Computed values

DFT-LDA gives Mg2SeCl2 [P-3m1] a volume of 20.7 Å³ per atom.
r2SCAN+D3(BJ) gives Li5AgCu [Imm2] a volume of 15.0 Å³ per atom.
MACE-MPA-0 (machine-learned potential) predicts that AgZn2AlO4 [Fmm2] has a volume of 12.7 Å³ per atom.
DFT (PBEsol) gives Zn2SnGeN4 [Pc] a volume of 12.3 Å³ per atom.